Simulation summary

At the harmonic transition-state theory on optB88-vdW//rev-vdW-DF2 level, the bond-breaking step CH3CH(CH3)OH* → CH3CH(CH3)O* + hydrogen adatom on ruthenium (0001) with a preadsorbed C2H5 density of 4.9 nm⁻² (simulation cell of 1.02 nm² in the surface plane) (remark: the same calculation in rev-vdW-DF2 missed its lab check on clean surfaces' barriers; the layer has a lower arrangement that the search missed; the search may have missed a lower arrangement of the layer; may be too fast, as any rise to the separated fragments isn't counted) shows a log10 of the forward rate coefficient in s⁻¹ at 200 °C of 7.8, a log10 of the forward rate coefficient in s⁻¹ at 300 °C of 8.6 and a log10 of the forward rate coefficient in s⁻¹ at 400 °C of 9.3.
According to harmonic transition-state theory on RPBE//rev-vdW-DF2, the bond-breaking step Ir(CH2CHCH2)(CO)3* → Ir(CH2CHCH)(CO)3* + hydrogen adatom on iridium (111) with a preadsorbed NH density of 5.6 nm⁻² (simulation cell of 1.61 nm² in the surface plane) (remark: a bond is so stretched that an adsorbate may be little more than its pieces; a ligand is bound by another atom than usual; the layer rearranges into a higher form than its reference, and a lower one may exist; an adsorbed state may be short-lived; the layer has a lower arrangement that the search missed; the barrier may be far too high, as the path may not begin at the reactant's lowest pose; the search may have missed a lower arrangement of the layer; may be too fast, as any rise to the separated fragments isn't counted) has a log10 of the forward rate coefficient in s⁻¹ at 200 °C of 4.3, a log10 of the forward rate coefficient in s⁻¹ at 300 °C of 5.9 and a log10 of the forward rate coefficient in s⁻¹ at 400 °C of 7.0.
At the harmonic transition-state theory on optB88-vdW//rev-vdW-DF2 level, the reaction CH3OH* → CH3O* + H* on Mo(110) precovered with 12.5 CO per nm² (1.12 nm² cell) (remark: the same calculation in rev-vdW-DF2 missed its lab check on clean surfaces' barriers) shows a log10 of the forward rate coefficient in s⁻¹ at 200 °C of 7.5, a log10 of the forward rate coefficient in s⁻¹ at 300 °C of 8.4, a log10 of the forward rate coefficient in s⁻¹ at 400 °C of 9.0 and a log10 of the site-normalized backward rate constant in s⁻¹ at unit coverages, 300 °C of 1.3.
At the harmonic transition-state theory on RPBE//rev-vdW-DF2 level, the splitting of adsorbed Al(CH3CH(CH2)CH3)3F into surface-bound Al(CH3CH(CH2)CH3)3 and one fluorine adatom on the aluminum-terminated (100) face of RuAl (remark: only an estimate, as no saddle converged) shows a log10 of the forward rate coefficient in s⁻¹ at 200 °C of 6.9, a log10 of the forward rate coefficient in s⁻¹ at 300 °C of 8.0 and a log10 of the forward rate coefficient in s⁻¹ at 400 °C of 8.8.
At the harmonic transition-state theory on RPBE//rev-vdW-DF2 level, the reaction RhH(CO)4* + O* → RhH(CO)3* + CO2* on Rh(111) precovered with 10.2 O per nm² (1.57 nm² cell) (remark: it may split as it lands; the barrier may be too high, as the path starts above the reactants' lowest state; may be too fast, as any rise to the separated fragments isn't counted) shows a log10 of the forward reaction rate per site in s⁻¹ at unit coverages and 200 °C of -2.0, a log10 of the forward reaction rate per site in s⁻¹ at unit coverages and 300 °C of 0.6 and a log10 of the forward reaction rate per site in s⁻¹ at unit coverages and 400 °C of 2.4.
At the harmonic transition-state theory on RPBE//rev-vdW-DF2 level, the surface reaction CH3C(C)CH* → CH2C(C)CH* + H* over θ-CuAl2(101) (Al/Cu termination) shows a log10 of the forward rate coefficient in s⁻¹ at 200 °C of -1.9, a log10 of the forward rate coefficient in s⁻¹ at 300 °C of 0.6, a log10 of the forward rate coefficient in s⁻¹ at 400 °C of 2.4 and a log10 of the site-normalized backward rate constant in s⁻¹ at unit coverages, 300 °C of 6.1.
At the harmonic transition-state theory on optB88-vdW//rev-vdW-DF2 level, Al(N(CH3)2)3Cl* ⟶ Al(N(CH3)2)3* + Cl* over Al/Cu-terminated η2-CuAl(001) (cell axes b < c < a) (remark: the same calculation in rev-vdW-DF2 missed its lab check on barriers) shows a log10 of the forward rate coefficient in s⁻¹ at 200 °C of 2.4, a log10 of the forward rate coefficient in s⁻¹ at 300 °C of 4.5, a log10 of the forward rate coefficient in s⁻¹ at 400 °C of 5.9 and a log10 of the site-normalized backward rate constant in s⁻¹ at unit coverages, 300 °C of 3.4.
At the harmonic transition-state theory on r2SCAN+rVV10//rev-vdW-DF2 level, the reaction Ta(CH3)3Cl2* → Ta(CH3)2Cl2* + CH3* on Si-terminated TaSi2(10-12) precovered with 6.5 I per nm² (1.53 nm² cell) (remark: the same calculation in rev-vdW-DF2 missed its lab check on clean surfaces' barriers; the surface itself rearranges; an adsorbed state may be short-lived; the layer rearranges into a higher form than its reference, and a lower one may exist; the search may have missed a lower arrangement of the layer; only an estimate, as no saddle converged; may be too fast, as any rise to the separated fragments isn't counted) shows a log10 of the forward rate coefficient in s⁻¹ at 200 °C of -9.1, a log10 of the forward rate coefficient in s⁻¹ at 300 °C of -5.8 and a log10 of the forward rate coefficient in s⁻¹ at 400 °C of -3.4.
At the harmonic transition-state theory on RPBE//rev-vdW-DF2 level, (CH3)3CNH2* → CH3C(CH2)(CH3)NH2* + H* on Pt(111) shows a log10 of the forward rate coefficient in s⁻¹ at 200 °C of 1.6, a log10 of the forward rate coefficient in s⁻¹ at 300 °C of 3.5, a log10 of the forward rate coefficient in s⁻¹ at 400 °C of 4.8, a log10 of the site-normalized backward rate constant in s⁻¹ at unit coverages, 300 °C of 5.2 and a log10 of the fraction of gas-phase collisions with the surface that lead to reaction at 300 °C of -10.8.
At the harmonic transition-state theory on RPBE//rev-vdW-DF2 level, the reaction Al(dmap)I2* → Al(dmap)I* + I* on Al/Ni-terminated NiAl(110) (dmap: 1-dimethylamino-2-propoxide) (remark: a bond is so stretched that an adsorbate may be little more than its pieces; the barrier may be too low, as DFT didn't follow the whole path; the reactant is unbound in this method, so this means little) shows a log10 of the forward rate coefficient in s⁻¹ at 200 °C of 12.4.
At the harmonic transition-state theory on rev-vdW-DF2 level, dissociation of adsorbed cyclo[CH(SiI)CHCHCHCH] into adsorbed cyclo[CH(Si)CHCHCHCH] and adsorbed I on the Si-terminated ZrSi2(021) slab (axis convention c < a < b) (remark: this method missed its lab check on barriers) shows a log10 of the forward rate coefficient in s⁻¹ at 200 °C of 11.6, a log10 of the forward rate coefficient in s⁻¹ at 300 °C of 12.1, a log10 of the forward rate coefficient in s⁻¹ at 400 °C of 12.4 and a log10 of the site-normalized backward rate constant in s⁻¹ at unit coverages, 300 °C of 2.5.
According to harmonic transition-state theory on optB88-vdW//rev-vdW-DF2, the reaction Hf(CH3O)(MeCp)(CH3)* → Hf(CH3O)(CH3)* + (MeCp)* on Hf/N-terminated HfN(100) (remark: the same calculation in rev-vdW-DF2 missed its lab check on barriers) has a log10 of the forward rate coefficient in s⁻¹ at 200 °C of -1.8, a log10 of the forward rate coefficient in s⁻¹ at 300 °C of 0.7, a log10 of the forward rate coefficient in s⁻¹ at 400 °C of 2.5 and a log10 of the site-normalized backward rate constant in s⁻¹ at unit coverages, 300 °C of 4.2.